Calculated properties

We ran PBEsol on HSE06 geometries on Ti on Hf's site next to Y on Hf's site in HfO2 in Pca21 (charge 0, spin 1/2, about C1 symmetry, nucleus: Y with 7 O at 2.14 to 2.55 Å, part of the defect, 4.67 Å from the atom with the most spin) (remark: hardly checked against measurements for such a metal; a lower, rearranged state exists; the electron may be partly the host's own; the isotropic part lacks core polarization) and found that its isotropic part of the ⁸⁹Y hyperfine tensor is -0.67 MHz and its anisotropic ⁸⁹Y hyperfine parameter b (A∥ = a + 2b) is -1.09 MHz.

When the reactant complex of the gas-phase protolysis Ru(acac)2(CO)2 + CH3CH(CH3)OH → Ru(CH3CH(CH3)O)(acac)(CO)2 + Hacac (singlet; Hacac: acetylacetone (enol), acac: acetylacetonate) is calculated with ωB97X-D3(BJ), the r_H–O (bond formed during the reaction) is 2.01 Å and the hydrogen-oxygen bond order from Mayer analysis for the bond that the reaction forms is 0.03.

When the band of the skeletal bend at N bonded to two C, Ga and Hf (mixed with the skeletal bend at Ga bonded to four N; one mode per cell) at the reacting site after the step Hf(NMe2)4 → Hf(NMe2)3* + NMe2* on pristine GaN(10-10) (lateral cell size 1.0 nm²) is calculated with r²SCAN+rVV10 (remark: the product may have lower forms), the harmonic vibrational wavenumber ν̃ is 480 cm-1 and the ν̃_harm with H replaced by ²H is 413 cm-1.

When Ba-doped antipolar orthorhombic Pbca Hf0.5Zr0.5O2 with 3.12% Ba on the cation sites and 1.56% charge-compensating O vacancies on the O sites (epitaxial constraint: polar phase (111), biaxial strain -2%, orientation of lowest energy for this phase, 1 SQS, Zr16Hf15BaO63) is calculated with r²SCAN+rVV10 (remark: not checked against measurements), the calculated band gap E_g (counting any defect levels) is 4.4 eV.

We ran RPBE on the O_i–B_Ge complex in diamond-cubic germanium (at the measured lattice, charge -1, C1 but nearly Cs symmetry, local vibrational mode: the highest of 5, shared by the defect's O and B) and found that its harmonic vibrational frequency (64-site supercell, single k-point) is 1116 cm-1.

We ran r²SCAN+rVV10 with HSE06 band edges + a hydrogenic model with r²SCAN's band mass on interstitial Ag in rock-salt PbSe in Fm-3m (remark: a lower state may be missing; spin-orbit coupling matters here, and is left out; less sure for a partly filled d or f shell; this method missed its lab check) and found that its (0/1+) defect level above the top of the valence band is 0.72 eV and its donor ionization energy (0/1+) is 0.00 eV.

When the elementary step O2* → 2 O* on the Si termination of tetragonal WSi2(112) at a precoverage of 12.9 O nm⁻² (simulation cell of 1.24 nm² in the surface plane) is calculated with harmonic transition-state theory on RPBE//rev-vdW-DF2 (remark: the surface itself rearranges; the layer rearranges into a higher form than its reference, and a lower one may exist; it may split as it lands; may include a further rebuilding of the surface), the log₁₀ of the forward rate constant k_f (s⁻¹) at 200 °C is 7.7, the log₁₀ of the forward rate constant k_f (s⁻¹) at 300 °C is 8.7 and the log₁₀ of the forward rate constant k_f (s⁻¹) at 400 °C is 9.4.

When the reaction SiF3-SiH2SiH3 + HF (Si-Si cleavage, aqueous, Si cluster model) (plus 3 explicit H2O, etchant conc. 1 M, proceeding associatively) is calculated with PBE0-D3(BJ)/SMD//B3LYP-D4 (remark: this method missed its lab check; B3LYP-D4 and ωB97M-V disagree, so the saddle may be misplaced), the Gibbs free energy barrier at 25 °C (largest rise from the reactants or any preceding minimum) is 94.8 kJ mol⁻¹ and the per-bond log10 TST rate (rate in s⁻¹) for 1 M etchant at T = 25 °C is -3.8.

When vacancy-mediated chromium diffusion in niobium nitride (NbN) in P-6m2 (on the Nb sublattice, in a pair with one Nb vacancy) is calculated with r²SCAN, the Bader atomic charge of chromium in the transition-state configuration is 1.15 e, the transition-state chromium magnetic moment is 2.58 Bohr magnetons, the saddle-point relaxation volume is -4.0 Å3, the shortest Cr–N separation in the transition-state geometry is 2.13 Å and the shortest Cr–Nb separation in the transition-state geometry is 2.73 Å.

When an ordered monolayer of the thiol C11H24S (R-SH → RS* + ½ H2, R = undecyl) on bare Ta(110) (5.21 molecules per nm², 2 per cell) is calculated with rev-vdW-DF2 (remark: not checked against measurements), the reaction energy per molecule relative to the uncoated surface and gas-phase molecules (negative = favorable) is -3.44 eV, the reaction energy per unit area relative to the uncoated surface and gas-phase molecules (negative = favorable) is -17.9 eV/nm² and the work function Φ of the uncoated substrate is 5.06 eV.

When the Hf_Al–Ca_Al complex in α-alumina in R-3c (lowest formation energy configuration for each q) is calculated with HSE (remark: the supercell may bias an open shell's anisotropy; not checked against measurements), the sensitivity of the defect formation energy to biaxial tensile strain in the (001) plane, charge state -1, electron chemical potential at the VBM is -858 meV/% and the strain derivative of the defect formation energy under uniaxial tension along [100], charge state -1, Fermi level at the VBM is -301 meV/%.

When an Ir_i center in 4H-silicon carbide (4H polytype, charge 0, spin 1/2, about C1 symmetry, nucleus: Ir with 3 C at 1.93 to 2.15 Å and 5 Si at 2.14 to 2.60 Å, part of the defect, 1.93 Å from the atom with the most spin) is calculated with HSE (remark: transition-metal guests' couplings missed their lab check; the orbital term is left out, and may be large; the isotropic part lacks core polarization; in a test radical the isotropic part was over 25% off the all-electron value), the anisotropic ¹⁹³Ir hyperfine constant b (A∥ = a + 2b) is -10.8 MHz.

We ran HSE on Ga-vacancy defect near the interface of a pseudomorphically strained In0.5Ga0.5As epilayer on InP(001) (2.3 Å deep in In0.5Ga0.5As, measured from interface 1, 4-fold coordinated by As) (remark: one site in one model; a metastable level; the defect moves or rebonds away from this site; this method missed its lab check) and found that its E_t − E_v (+3/+2), In0.5Ga0.5As is 0.17 eV, its (+3/+2) charge transition level below the CBM of In0.5Ga0.5As is 0.34 eV, its E_t − E_v (+3/+2), InP is 0.64 eV and its (+3/+2) charge transition level below the CBM of InP is 0.69 eV.

We ran GGA-PBEsol on a Ni_i center in zircon (ZrSiO4) (in the energetically most favorable arrangement on its migration route) (remark: the supercell may bias an open shell's anisotropy; not checked against measurements) and found that its min eig(P_ij), elastic dipole tensor, q = +2, E_F − E_VBM = 0 (positive for expansion) is 6.1 eV, its second-largest principal value of the elastic dipole tensor P_ij at q = +2 with the Fermi level at the valence band edge (positive sign for expansion) is 6.4 eV and its largest elastic dipole eigenvalue at charge +2, Fermi energy at the valence-band maximum (positive if the lattice expands) is 13.9 eV.

When an ordered monolayer of the carboxylic acid C13H26O2 (R-COOH → RCOO* + ½ H2, R = dodecyl) on bare Ir(111) (5.24 molecules per nm², 1 per cell) is calculated with rev-vdW-DF2 (remark: not checked against measurements; a thicker slab probably binds a little more strongly), the reaction energy per molecule relative to the uncoated surface and gas-phase molecules (negative = favorable) is -1.64 eV and the reaction energy per unit area relative to the uncoated surface and gas-phase molecules (negative = favorable) is -8.6 eV/nm².

When Mo-doped cubic SrTiO3 (Pm-3m) with 6.25% of the Ti sites substituted (1.0×10²¹ cm⁻³) (periodic array of neutral dopants, at the undoped r2SCAN lattice, site symmetry m-3m, no spin-orbit coupling) is calculated with LAK on r²SCAN geometries (remark: not checked against measurements; another form is close in energy, and other methods may prefer it; its carriers are neither clearly free nor bound), the calculated mean energy of the majority-spin Mo d level in the gap above the valence band edge is 2.19 eV, the calculated onset of the majority-spin Mo d-derived gap states above the VBM is 1.96 eV, the calculated majority-spin Mo d gap-level top, E − E_VBM is 2.38 eV, the percent occupancy of the majority-spin Mo d level in the forbidden gap is 64 % and the Mo contribution to the Mo d level within the band gap, majority-spin channel is 57 %.

We ran r²SCAN with semicore states on a Zn atom (bonded to 4 O at 1.96 to 2.07 Å) in amorphous In-Ga-Zn oxide (In:Ga:Zn = 1:3:6) (defect-free, quenched sample 6) (remark: such values missed their lab check; a learned potential made the glass; the sign means little, as η is near 1) and found that its C_Q(⁶⁷Zn) is 18.2 MHz.

When the La_Hf–Al_Hf complex in HZO (HfZrO4) in Pc (polar orthorhombic phase, Hf and Zr in alternate (001) planes, charge -2, atom: O with 2 Zr at 2.02 to 2.19 Å and 1 Hf at 2.05 Å, 2.9 Å from the defect) is calculated with r²SCAN ΔSCF (remark: such values missed their lab check), the O 1s core-level shift relative to the same site in the perfect crystal is -1.07 eV, the O 1s core-level shift with respect to the site-averaged pristine bulk value is -0.84 eV, the O 1s initial-state CLS vs. the equivalent site in defect-free bulk is -1.01 eV and the ΔE_B(O 1s) due to final-state effects (vs. the same site in the pristine host) is -0.06 eV.

When the recoil ejection of GaF from the surface of amorphous InGaZnO4 slab, bare before O was replaced by 2 F at 3.4 per nm² (kick along the outward normal to the group GaF as a whole with ligands that it shared with its neighbours, which has 2 Ga-O, 2 Ga-F and 1 F-Zn bonds to the surface and whose Ga lies 1.52 Å below the highest atom, 1.16 nm² cell at 0 K) is calculated with r²SCAN (remark: a learned potential made the glass), the ⟨d(Ga-O)⟩ to the surface before the kick is 1.91 Å, the ⟨d(Ga-F)⟩ to the surface before the kick is 1.92 Å, the F–Zn bond length to the surface before the recoil is 1.97 Å, the d_Ga–F (intragroup, before kick) is 1.88 Å, the group Bader charge q_Bader before recoil is 1.31 e and the QTAIM charge of the kicked Ga atom prior to the kick is 2.03 e.

When an O atom (bonded to 3 In; 3.15 Å from the defect) at an O vacancy (charge +2; the missing O was bonded to 3 In; nearest metals In at 2.3 Å, In at 2.5 Å, In at 3.2 Å, In at 3.6 Å and In at 3.7 Å) in amorphous indium zinc oxide with an atomic In:Zn ratio of 5:1 is calculated with r²SCAN (remark: not checked against measurements; a learned potential made the glass; includes a lasting rearrangement of the glass; without the cell's charged background, about 0.2 eV higher per unit of positive charge; with the core hole its sign may differ), the initial-state chemical shift of the O 1s binding energy from its mean in the defect-free film is -0.51 eV and the O 1s BE shift (initial state only, same atom, defective minus pristine) is 0.24 eV.

When the SiH3SiH2SiH2 adsorbate on the Co/Si-terminated CoSi(100) slab with a pre-existing Si adlayer of 13.7 atoms nm⁻² (simulation cell of 1.17 nm² in the surface plane) is calculated with optB88-vdW//rev-vdW-DF2 (remark: the same calculation in rev-vdW-DF2 missed its lab check on clean surfaces; an adsorbate has partly split; an adsorbed state may be short-lived; the clean surface was searched harder than the layer), the change in adsorption energy relative to the clean surface (positive = weaker binding) is 1.92 eV.

When an In atom (bonded to 5 O; 3.92 Å from the defect) at interstitial H (charge -1; as H on metal; nearest metals In at 1.9 Å, In at 2.0 Å, In at 2.2 Å, In at 3.0 Å and Zn at 3.3 Å) in amorphous indium zinc oxide with an atomic In:Zn ratio of 2:1 is calculated with r²SCAN (remark: not checked against measurements; a learned potential made the glass; usually not the lowest form at this charge; includes a lasting rearrangement of the glass; without the cell's charged background, about 0.2 eV higher per unit of positive charge; with the core hole its sign may differ), the initial-state chemical shift of the In 1s binding energy from its mean in the defect-free film is 0.00 eV and the In 1s BE shift (initial state only, same atom, defective minus pristine) is 0.03 eV.

When β-Ga2O3 (C2/m) with I on 5.56% of the O sites (3.2×10²¹ cm⁻³) (periodic array of neutral dopants, site beside 3 Ga (1 of them tetrahedral), at the undoped r2SCAN lattice, no spin-orbit coupling) is calculated with r²SCAN (remark: not checked against measurements), the electron–dopant scattering potential (rms matrix element × cell volume) for states 0.87 Å⁻¹ apart and 1.74 eV from the band edge is 69 eV Å³.

When the surface reaction SiBr(CH3)2_ads → SiBrCH3_ads + CH3_ads over W(110) is calculated with harmonic transition-state theory on rev-vdW-DF2 (remark: this method missed its lab check on barriers), the log₁₀ of the forward rate constant k_f (s⁻¹) at 200 °C is 7.7, the log₁₀ of the forward rate constant k_f (s⁻¹) at 300 °C is 8.4, the log₁₀ of the forward rate constant k_f (s⁻¹) at 400 °C is 8.9 and the log10(k_rev/s⁻¹) at 300 °C, per site at unit coverages is 10.2.